DFT results

With rev-vdW-DF2 on r2SCAN+rVV10 geometries, we obtain for one Ta atom on free-standing monolayer 1H-MoS2 with Nb in place of one Mo (remark: the same calculation in r2SCAN+rVV10 missed its lab check; a lower state that displaces an atom of the sheet isn't counted) a binding energy at the global-minimum site with respect to the free atom, positive if bound of 4.90 eV and an energy at the global minimum site vs. adatom on the pristine sheet of -1.73 eV. With transition-state theory on optB88-vdW//r2SCAN+rVV10, we obtain for the reaction Zr(NMe2)4 → Zr(NMe2)3* + NMe2* (Zr(NMe2)4 = tetrakis(dimethylamido)zirconium) on amorphous Al2O3 surface with an OH density of 7.2 nm⁻² (1.11 nm² cell, gas at 10 Pa) (remark: r2SCAN+rVV10 missed its lab check on sticking probabilities; crowded by its periodic images; includes a surface proton's move; one patch of a glass that a learned potential made; other bonds change too; the product can fall back, so it assumes a further step that takes 1 s; the saddle may be that of another motion; the slab has a lower form; with estimated vibrations) a log10 of the site-normalised net rate (s⁻¹) at 150 °C, parallel reactions not considered of -8.3, a log10 of the site-normalised net rate (s⁻¹) at 250 °C, parallel reactions not considered of -7.2, a log10 of the site-normalised net rate (s⁻¹) at 350 °C, parallel reactions not considered of -9.1 and a log10 of the site-normalised net rate (s⁻¹) at 450 °C, parallel reactions not considered of -10.8. Calculations on a Cl atom (bonded to Si of the surface) of reacted SiHCl3 (split into Cl2HSi (on Ge) and Cl (on Si)) on bare Si0.5Ge0.5(100), with buckled dimers (p(2×2)) (coverage 0.82 per nm²) with r2SCAN+rVV10 (remark: one random arrangement of the alloy; other products may be lower) yield a Cl(adsorbate)-Si(surface) bond distance of 2.08 Å and a height relative to the topmost heavy atom of the surface before adsorption of 1.5 Å. Calculations on the gas-phase reaction Hf(CH3O)(MeCp)2(CH3) + SiH3NHSiH3 → Hf(N(SiH3)2)(CH3O)(MeCp)2 + CH4 (second reactant: a molecular model of an imide bridge; surface modeled: silicon nitride) with ωB97M-V//ωB97X-D3(BJ) (remark: not checked against measurements) yield a ΔH‡ (298 K, singlet path, vs. separated reactants) of 83.7 kJ mol⁻¹. With r2SCAN-D4//ωB97X-D3(BJ), we obtain for the gas-phase silylation BCl3 + SiH2Cl2 → BCl2SiHCl2 + HCl (remark: not checked against measurements) a ΔH‡ (298 K, singlet path, vs. separated reactants) of 162.2 kJ mol⁻¹. Calculations on MoO2Cl2 adsorbed on bare tetragonal W2N(001), of the β-Mo2N type (1.46 nm² cell) with r2SCAN+rVV10 (remark: the slab has a lower form) yield a change in the cell's dipole moment on adsorption (positive if its positive end points outward) of -0.25 e Å, a ΔWF upon adsorption of 0.30 eV, a vibrational zero-point term in the adsorption energy of 0.04 eV and an entropy of adsorption in the harmonic approximation at 250 °C and 1 bar of -220 J/(mol K). With RPBE//rev-vdW-DF2, we obtain for SiH2F on Si-terminated h-MoSi2(10-11) (remark: the same calculation in rev-vdW-DF2 missed its lab check; the surface itself rearranges; a pose with a barely broken bond is lower; some starts fell apart, so it may be short-lived) a formation energy referenced to gas-phase HF, SiH4 and H2 of -1.06 eV. With RPBE//rev-vdW-DF2, we obtain for NbI5 (P-1, No. 2) (remark: not checked against measurements; has imaginary modes) a harmonic formation enthalpy at 298 K relative to solid Nb and gaseous I2 at 1 bar of -0.409 eV atom⁻¹. With binary-encounter-Bethe (BEB) theory on Hartree-Fock orbitals with an ωB97M-V threshold, we obtain for gaseous SeBr (name: selenium monobromide) (remark: not checked against measurements) a Maxwell-averaged electron ionisation rate coefficient ⟨σv⟩ at T_e = 2 eV of 3.4e-16 m³/s, a Maxwell-averaged electron ionisation rate coefficient ⟨σv⟩ at T_e = 3 eV of 2.5e-15 m³/s, a Maxwell-averaged electron ionisation rate coefficient ⟨σv⟩ at T_e = 5 eV of 1.5e-14 m³/s and a Maxwell-averaged electron ionisation rate coefficient ⟨σv⟩ at T_e = 10 eV of 6.8e-14 m³/s. Calculations on the isolated neutral C–Tl diatomic system (lowest electronic state found, head-on collision, by centre-of-mass energy) with scalar-relativistic MP2 (remark: not checked against measurements) yield a minimum interatomic separation R_min in a collision at 300 eV of 0.672 Å, a minimum interatomic separation R_min in a collision at 1000 eV of 0.4612 Å and a minimum interatomic separation R_min in a collision at 3000 eV of 0.3053 Å. Calculations on SiH4 adsorbed on fluorinated hexagonal La2O3(0001), with 15.0 F per nm² (coverage 0.83 per nm², intact) with r2SCAN+rVV10 (remark: one of several forms of this termination; the surface is metastable, as it has a lower form) yield a Bader charge on the adsorbate (net, positive for electron loss) of 0.03 e and a change in vacuum level on adsorption of -0.17 eV. With CCSD(T)//PBE0-D3(BJ), we obtain for the gas-phase reaction SbH2 → SbH + H a bond strength as the dissociation enthalpy at T = 298 K of 257.2 kJ mol⁻¹. With HSE06 on r2SCAN geometries, we obtain for an O atom (bonded to 2 In and 2 Zn; 3.47 Å from the defect) at an O vacancy (charge +2; the missing O was bonded to 2 Ga and 1 Zn; nearest metals Ga at 1.9 Å, Zn at 1.9 Å, Ga at 2.0 Å, Zn at 3.2 Å and Zn at 3.3 Å) in a-InGaZnO4 model prepared by cooling at 3 K/ps (remark: such values missed their lab check; a learned potential made the glass) an electric quadrupole coupling constant C_Q of the O-17 nucleus of -2.40 MHz. Calculations on an O atom (of a hydroxyl; neighbours Ga at 1.88 Å (which has 4 O), Zn at 2.03 Å (3 O), In at 2.30 Å (6 O); H at 1.033 Å; 1.03 Å from the defect) at interstitial H (charge -1; as a hydroxyl; nearest metals Ga at 2.3 Å, Zn at 2.4 Å, Zn at 2.5 Å, Ga at 2.6 Å and In at 2.8 Å) in amorphous In-Ga-Zn oxide (In:Ga:Zn = 1:1:2) with HSE06 ΔSCF on r2SCAN geometries (remark: a learned potential made the glass; metals trap two of the electrons, and in HSE06 such forms are almost never as stable as charge +1; includes a lasting rearrangement of the glass; without the cell's charged background, about 0.2 eV higher per unit of positive charge) yield an O 1s core-level binding energy shift relative to the O average in the defect-free film of 1.53 eV. Calculations on an isolated pair of neutral Na and Kr atoms (lowest electronic state found, relative to the separate atoms) with scalar-relativistic MP2 (remark: not checked against measurements) yield a pair potential V(r) at r = 0.5 Å of 832.1 eV, a pair potential V(r) at r = 0.6 Å of 489.9 eV, a pair potential V(r) at r = 0.7 Å of 289.0 eV, a pair potential V(r) at r = 0.8 Å of 175.9 eV, a pair potential V(r) at r = 0.9 Å of 112.8 eV and a pair potential V(r) at r = 1 Å of 76.21 eV. Calculations on an O atom (neighbours Zn at 1.98 Å (which has 4 O), Zn at 2.01 Å (3 O), Zn at 2.03 Å (4 O), In at 2.09 Å (4 O)) in amorphous multicomponent oxide with In, Ga and Zn cations in a mole ratio of 1:3:6 (defect-free, quenched sample 1, 1 eV broadening, energy scale calibrated to ZnO's measured peak) with r2SCAN with a full core hole (remark: such values missed their lab check; a learned potential made the glass) yield an oxygen K-edge XAS onset (0.25 Mb cross-section threshold) of 532.28 eV, an intensity-weighted mean energy of the O K-edge absorption (528–548 eV) of 538.13 eV, a 1st peak energy in O K-XANES (of 4 peaks) of 533.8 eV, an O K-edge absorption peak energy (2nd of 4 peaks) of 536.6 eV, an energy position of peak 3 of 4 in the O K-edge absorption spectrum of 542.5 eV and an O K-edge XANES peak energy (peak 4 of 4) of 544.9 eV. With PBE0-D3(BJ)/SMD//B3LYP-D4, we obtain for the splitting of the Si(OH)2-Si bond by OH⁻ at a (100)-type edge atom of a water-solvated ten-atom silicon cage with dangling bonds saturated by hydrogen (3 further explicit waters, etchant at 1 mol/L, associative path) (remark: this method missed its lab check; in ωB97M-V/SMD it lies below a neighboring minimum, so is no barrier from that side) a Gibbs free energy of TS2 (Si–Si bond cleavage) relative to the separated reactants at 25 °C of 6.6 kJ mol⁻¹. With HSE, we obtain for a fluorine-on-oxygen substitution (F_O) in quartz (SiO2) (P3221, No. 154) (net spin 0 μB at charge +1 and 1 μB at charge 0) (remark: one charge is never the lowest (negative U); one vibration describes it poorly; from an extrapolated curve; such barriers missed their lab check, and real ones can be far lower) a classical barrier for electron capture at charge state +1 (configuration-coordinate diagram) of 0.35 eV, an electron capture barrier from Marcus theory (initial charge state +1) of 0.09 eV and a Marcus-theory energy barrier to hole capture, initial charge 0 of 0.29 eV. With r2SCAN-D4/SMD//B3LYP-D4 with 12 explicit outer waters, we obtain for the aqueous half-reaction [RuO4] + H2O + H⁺ + e⁻ ⇌ [RuO3(OH)(H2O)] (remark: the method's mean absolute error on like measurements is 0.30 V; spin-contaminated) a standard potential E° vs. SHE of 0.87 V. With transition-state theory with Eckart tunneling on ωB97M-V//ωB97X-D3(BJ), we obtain for the gas-phase ligand exchange Si(CH3)3(N(CH3)2) + Al(CH3)3 → Si(CH3)4 + Al(N(CH3)2)(CH3)2 (remark: not checked against measurements) a log₁₀ reaction probability per collision (100 °C, high-pressure limit) of -17.3, a log₁₀ reaction probability per collision (200 °C, high-pressure limit) of -15.3, a log₁₀ reaction probability per collision (300 °C, high-pressure limit) of -14.0 and a log₁₀ reaction probability per collision (400 °C, high-pressure limit) of -13.0. With optB88-vdW//rev-vdW-DF2, we obtain for the elementary step SiH3OC(CH3)(CHC(CH3)(O))(ads) → acac(ads) + SiH3(ads) on the Ir(111) surface (acac: acetylacetonate) (remark: the same calculation in rev-vdW-DF2 missed its lab check; a lower, chelated state may have been missed; the path may rise further; the barrier may be far too high, as the path may not begin at the reactant's lowest pose; it probably has a faster way to split; only an estimate, as no saddle converged; further bonds break past the saddle) an E_a from the adsorbed reactant of 0.56 eV. With r2SCAN+rVV10, we obtain for the ligand transfer F* + SiCl4 → Cl* + SiFCl3, which hands Cl to a top Sn atom (originally bonded to 5 O and 1 F) on fluorinated rutile SnO2(110) (9.3 F/nm²) (1.29 nm² cell) (remark: sensitive to the slab's thickness) a Bader charge of the reacting Sn atom in the activated complex of 2.58 e, a Bader charge of the reacting F atom in the activated complex of -0.84 e, a Bader charge of the reacting Si atom in the activated complex of 3.05 e and a Bader charge of the reacting Cl atom in the activated complex of -0.65 e. With GGA-PBEsol, we obtain for wurtzite Al0.67Sc0.33N alloyed with Zn and Si at 2.08% and 2.08% of the cation sites, respectively (stress-free, one quasi-random Al30Sc16SiZnN48 cell) (remark: the same calculation in r2SCAN+rVV10 missed its lab check) a thickness-extensional coupling factor squared, k_t² of 23.6 %. Calculations on an O atom (bonded to 1 In and 2 Ga at 1.86 to 2.20 Å) in amorphous multicomponent oxide with In, Ga and Zn cations in a mole ratio of 2:2:1 (defect-free, quenched sample 3) with HSE06 on r2SCAN geometries (remark: such values missed their lab check; a learned potential made the glass) yield an electric quadrupole coupling constant C_Q of the O-17 nucleus of 6.00 MHz. Calculations on gaseous GeCl3I with ωB97X-D3(BJ) yield a net dipole moment of 1.10 D. With HSE, we obtain for a cobalt-on-gallium substitution (Co_Ga) in beta-Ga2O3 (C2/m, No. 12) (charge +1, spin 1/2, on the Ga site with 6 O at a mean 2.00 Å, about Cs symmetry, nucleus: Ga with 4 O at 1.83 to 1.91 Å, 3.4 Å from the atom with the most spin, mean of 2 alike) an e²qQ/h for ⁶⁹Ga of 21.5 MHz, a η_EFG of 0.27 and an integrated spin magnetization in the atom's Voronoi volume of 0.001 electrons. With r2SCAN + harmonic transition-state theory, we obtain for a Si dangling bond (backed by two O and one Si) near the interface of SiO2 on Si(110) (1.4 Å into the amorphous SiO2 from interface 1, total charge 0, reaction: Si• + NH3 → Si-NH2 + H) (remark: one path at one site in one model; the released atom ends up bonded, not free; an end point may not be fully relaxed; more than one step, with one saddle converged; only H's modes are counted; no tunnelling; not checked against measurements) a factor by which the forward reaction is faster with hydrogen than with deuterium at 125 °C of 1.5 and a factor by which the forward reaction is faster with hydrogen than with deuterium at 400 °C of 1.4. Calculations on the reaction Ir(CH2CHCH2)(CH2CCH2)* → Ir(CH2CHCH2)* + CH2CCH2* on Si-terminated IrSi(011) (axes b < a < c) with rev-vdW-DF2 yield an Ir-C bond length in the transition state (breaking bond) of 3.37 Å, an imaginary frequency of the transition state (magnitude, rigid slab) of 86 cm-1, a Bader charge on the adsorbate in the transition state (net) of -1.86 e and a zero-point energy contribution to the forward activation barrier of -0.05 eV. With transition-state theory with Eckart tunneling on PW6B95-D3(BJ)//ωB97X-D3(BJ), we obtain for the gas-phase reaction Si(CH3)3(OCH3) + SiH3NHSiH3 → Si(CH3)3(N(SiH3)2) + CH3OH (second reactant: a molecular model of an imide bridge; surface modeled: silicon nitride) (remark: not checked against measurements) a log₁₀ of the second-order rate constant (cm³ molecule⁻¹ s⁻¹) in the infinite-pressure limit at 100 °C of -38.6, a log₁₀ of the second-order rate constant (cm³ molecule⁻¹ s⁻¹) in the infinite-pressure limit at 200 °C of -33.9, a log₁₀ of the second-order rate constant (cm³ molecule⁻¹ s⁻¹) in the infinite-pressure limit at 300 °C of -30.8 and a log₁₀ of the second-order rate constant (cm³ molecule⁻¹ s⁻¹) in the infinite-pressure limit at 400 °C of -28.5. With HSE, we obtain for a silver interstitial defect (Ag_i) in beta-Si3N4 (P63/m, No. 176) (in the lowest form on its migration path) (remark: the supercell may bias an open shell's anisotropy; not checked against measurements) a lowest principal elastic dipole moment at charge 0 (positive sign: defect expands the lattice) of 3.6 eV, an intermediate principal elastic dipole component, charge 0 (sign convention: positive = expansive) of 9.8 eV and an elastic dipole tensor, max. principal value (q = 0, > 0 for expansion) of 9.8 eV. With PBEsol + Boltzmann transport with a constant mean free path, we obtain for CoNb4Si (P4/mcc, No. 124) (r2SCAN structure) (remark: not checked against measurements) an orbital magnetoresistance with the field perpendicular to the current (three-axis average, field × mean free path = 100 T nm) of 3.2 %, an orbital magnetoresistance with the field perpendicular to the current (three-axis average, field × mean free path = 1000 T nm) of 76 %, a relative resistivity change from orbital motion in a longitudinal magnetic field, averaged over three axes at Bℓ = 100 T nm of 1.3 % and a relative resistivity change from orbital motion in a longitudinal magnetic field, averaged over three axes at Bℓ = 1000 T nm of 24 %. With B3LYP-D4/C-PCM, we obtain for the first reaction intermediate formed when the H2F3⁻ ion cleaves the Si-O bond of SiF3-OSi(OH)3 (a model cluster for SiO2) in aqueous solution (3 further explicit waters, etchant at 1 mol/L, associative path; at this point: adduct) a Si–O(leaving group) distance of 1.641 Å.